When cubic MgSc3N [Pm-3m] is calculated with PET-OMAD-S (machine-learned potential), the ΔEf is -0.92 eV per atom. We ran vdW-DF3-opt1 on BaHfIrAl [F-43m] and found that its ΔEf is 0.04 eV per atom. When MgPbPAs [I212121] is calculated with PET-MAD-S 1.6+D3(BJ) (machine-learned potential), the ΔEf is -0.21 eV per atom. We ran DFT (LDA) on rhombohedral Cu2STe [R3m] and found that its ΔEf is -0.12 eV per atom.